Computed values

(10-10)-oriented bcc V surface, 11.1 Å thick by MEAM (force field) => E_surf 2.66 J m-2; vs expt.: V (bcc, Im-3m): mean surface energy = 2.5 J/m²